A Sb substitutional on N in wurtzite gallium nitride (charge +1, spin 1/2, about C1 symmetry, nucleus: Ga with 3 N at 1.93 Å and 1 Sb at 2.40 Å, 2.4 Å from the atom with the most spin) was studied in r2SCAN on HSE06 geometries, where its ⁶⁹Ga quadrupolar coupling constant C_Q equals 17.6 MHz and its Voronoi spin population of the atom equals -0.003 electrons.